formula & space group & system & method & remark & B0 [GPa] \\
\hline
Fe4Co2MnNi & Pmmm & m/n superlattice, m = 1, n = 1 & SevenNet-l3i5 (machine-learned potential) & doubtful: it relaxed to a cell whose proportions differ from the given one's by over 8% & 245 \\
NbCuNi & Imma & m/n superlattice, m = 1, n = 1 & SevenNet-l3i5 (machine-learned potential) & - & 183 \\